| Crystal | Space group | System | Functional | Remark | Result |
|---|---|---|---|---|---|
| monoclinic HfO2 | P21/c | Ti on Hf's site next to interstitial N, net spin 1 μB at charge +2 and 0 μB at charge +1 | r2SCAN + one-dimensional multiphonon theory with HSE06 coupling | a lower electronic state was found; the host also self-traps holes; from an extrapolated curve; such values missed their lab check badly, and real capture can be far faster | σp(T = 300 K) for direct multiphonon capture of a hole at a defect of charge +1 2.7e-18 cm² |
| amorphous In-Ga-Zn oxide (In:Ga:Zn = 3:1:2) | - | Zn atom (bonded to 6 O; 3.64 Å from the defect) at an O vacancy holding one H (charge +1; as H on metal; the missing O was bonded to 1 In and 2 Zn; nearest metals Zn at 1.9 Å, Zn at 2.0 Å, In at 2.1 Å, In at 3.3 Å and Ga at 3.4 Å) | r2SCAN | such values missed their lab check; a learned potential made the glass | C_Q(⁶⁷Zn) 13.5 MHz; η (EFG) 0.26 |